Simulation summary

Task: estimate the DFT (r2SCAN) result for PtMn [Pm3̄m] (remark: not the ground state; without LO-TO splitting).
Answer: maximum zone-center phonon frequency (no LO-TO splitting) 204 cm-1

Q: What does WC give for K2NiF4-type dicalcium silicate ([001], [100] shear strain component = +4.5%) (remark: without LO-TO splitting)?
A: The maximum zone-center phonon frequency (no LO-TO splitting) is 756 cm-1.

Task: estimate the hybrid DFT (HSE06) result for PdAl2 [Fm-3m] (+6.75% shear strain between [110] and [001]) (remark: without LO-TO splitting).
Answer: maximum zone-center phonon frequency (no LO-TO splitting) 283 cm-1

Q: What does DFT (PBEsol) give for HfRhNiSn [F4̄3m] (remark: without LO-TO splitting)?
A: The maximum zone-center phonon frequency (no LO-TO splitting) is 172 cm-1.

Task: estimate the DFT (PBEsol) result for thortveitite-type scandium pyrogermanate (+1.5% equibiaxial strain in (100), other strain components zero) (remark: without LO-TO splitting).
Answer: maximum zone-center phonon frequency (no LO-TO splitting) 968 cm-1

Task: estimate the DFT (r2SCAN) result for Cd₃Zn₂Se₂Te₃ [Imm2] (biaxially strained by -1% in the (010) plane) (remark: without LO-TO splitting).
Answer: maximum zone-center phonon frequency (no LO-TO splitting) 197 cm-1

Task: estimate the PET-MAD-S 1.6 (machine-learned potential) result for A15 V₃Au (+1.6% equibiaxial strain in (110), other strain components zero) (remark: without LO-TO splitting).
Answer: maximum zone-center phonon frequency (no LO-TO splitting) 227 cm-1

Q: What does DFT (r2SCAN) give for LaCuSn [P6₃mc] (remark: doubtful: this method may have relaxed the cell to another structure than the given one; without LO-TO splitting)?
A: The maximum zone-center phonon frequency (no LO-TO splitting) is 185 cm-1.

Task: estimate the MACE-MPA-0 (machine-learned potential) result for Mg2Hg2ZnS5 [R3m] (remark: without LO-TO splitting).
Answer: maximum zone-center phonon frequency (no LO-TO splitting) 356 cm-1

Q: What does HISS give for AgCu5 [P4/mmm] (at 20 GPa) (remark: without LO-TO splitting)?
A: The maximum zone-center phonon frequency (no LO-TO splitting) is 289 cm-1.

Task: estimate the PET-OMAD-S (machine-learned potential) result for Al2CS [I-42d] (remark: without LO-TO splitting).
Answer: maximum zone-center phonon frequency (no LO-TO splitting) 760 cm-1

Q: What does DFT (PBEsol) give for YHfIr₂ [P4/mmm] (remark: without LO-TO splitting)?
A: The maximum zone-center phonon frequency (no LO-TO splitting) is 196 cm-1.

Q: What does DFT (PBEsol) give for CdSn2Se2Te [P3m1] (remark: without LO-TO splitting)?
A: The maximum zone-center phonon frequency (no LO-TO splitting) is 148 cm-1.

Q: What does hybrid DFT (HSE06) give for SrRhCoP₂ [I4̄m2] (remark: without LO-TO splitting)?
A: The maximum zone-center phonon frequency (no LO-TO splitting) is 412 cm-1.

Task: estimate the DFT (r2SCAN) result for Mg₂CuInS₄ [I4̄2m] (remark: without LO-TO splitting).
Answer: maximum zone-center phonon frequency (no LO-TO splitting) 355 cm-1

Task: estimate the PET-MAD-S 1.6 (machine-learned potential) result for TaNbMo₆ [P4/mmm] (biaxially strained by +2% in the (100) plane) (remark: without LO-TO splitting).
Answer: maximum zone-center phonon frequency (no LO-TO splitting) 226 cm-1